Simulation summary

Q: What does DFT-PBEsol give for Cd$_2$ZnWO$_6$ [P2$_1$/c, monoclinic]?
A: The average volume per atom is 11.4 Å³ per atom.

Task: estimate the DFT-PBEsol result for Pd$_8$CuSi$_2$ [Immm, orthorhombic].
Answer: density of electronic states g(E) within roughly 0.4 eV on either side of the Fermi level 0.510 states/eV per atom

Q: What does hybrid DFT (HSE06) give for substitutional Sn on the Ge site in ordered Ge$_{0.5}$Si$_{0.5}$O$_2$ [I-4, tetragonal] (1 out of 5) (remark: doubtful: it includes the strain energy of another functional's geometry)?
A: The substitutional energy is 1.09 eV.

Task: estimate the DFT-PBEsol result for Al8P5BiAs2 [Pm].
Answer: v$_t$ (polycrystal) 3.429 km/s and θ$_D$ from the mean sound velocity 404.5 K

Task: estimate the r²SCANh result for Mo substituting for Al in WAlO4 [C2/m] (1 in 8).
Answer: total spin moment per cell 3 μ_B and largest atomic spin magnetic moment 1.786 μ_B

Task: estimate the DFT-PBEsol result for substitutional Te on the I site (site 2 of 2) in InSnI$_3$ [Cmcm, orthorhombic] (1 out of 18).
Answer: substitutional energy 1.38 eV

Q: What does DFT (r2SCAN) give for substitutional In on the Si site in chalcopyrite ZnSiP$_2$ (1 out of 8)?
A: The length of lattice vector a is 5.384 Å, the c-axis lattice parameter is 10.67 Å, the ⟨d⟩ from the doped site to its 4 NNs is 2.495 Å and the lattice volume change on a per-atom basis is 2.194 %.

Task: estimate the DFT (r2SCAN) result for a neutral As vacancy in half-Heusler ZrIrAs [F-43m, cubic] (supercell of 48 atoms).
Answer: mean radial displacement of the defect's first coordination shell (positive outward) 0.097 Å and maximum host-atom displacement 0.097 Å

When undoped BaGe2 (orthorhombic, Pnma) is measured, the band gap is 1.0 eV.
Q: What does DFT-PBEsol give for Sr substituting for Ba (9-fold site) in BaGe2 [Pnma] (1 in 16)?
A: The theoretical max. energy gap near E$_F$ is 0.384 eV and the theoretical E$_{LUMO}$ − E$_{HOMO}$ is 0.384 eV.

Task: estimate the DFT-PBEsol result for a neutral Sn-on-Pd antisite defect (next to 10 Pd and 2 Sn) in Pd$_5$Sn [R32, rhombohedral] (Sn-rich case, periodic cell with 24 atoms).
Answer: defect formation enthalpy ΔH$_f$ -1.33 eV

Task: estimate the DFT (LDA) result for Hf3Te2 [I4/mmm].
Answer: density of electronic states g(E) within roughly 0.4 eV on either side of the Fermi level 0.640 states/eV per atom

Task: estimate the BEEF-vdW result for a neutral Cu-on-Mg antisite (next to 12 Cu, 1 In and 3 Mg) in Mg3Cu8In [Cm] (36-atom cell, from the pure elements) (remark: doubtful: it includes the strain energy of another functional's geometry).
Answer: defect formation enthalpy ΔH$_f$ 0.57 eV

Q: What does v2-sregTM give for Ca2Ir2Ni [Immm]?
A: The theoretical electronic band gap is 0.00 eV.

Q: What does hybrid DFT (HSE06) give for the BaInTeO$_6$(11-20) surface [P312, trigonal] (thickness t = 8.2 Å)?
A: The theoretical electronic band gap is 0.00 eV.

Task: estimate the hybrid DFT (HSE06) result for a (100)-oriented slab of Co$_3$PtPd$_2$ (~11 Å thick, indexed on the ordered crystal's axes, outermost Pd replaced by Cu).
Answer: density of electronic states g(E) within roughly 0.2 eV on either side of the Fermi level 0.276 states/eV per atom, spin polarization near E$_F$ -19.39 % and largest atomic spin magnetic moment 2.333 μ_B

Task: estimate the HISS result for substitutional Na on the Nb site in NbRh [P4/mmm, tetragonal] (1 out of 16).
Answer: density of electronic states g(E) within roughly 0.4 eV on either side of the Fermi level 0.690 states/eV per atom